Simulation summary

orthorhombic NiMnCl₄ [Cmmm] by DFT (PBE) → a-axis length 8.240 Å, lattice parameter b 8.340 Å, length of lattice vector c 3.622 Å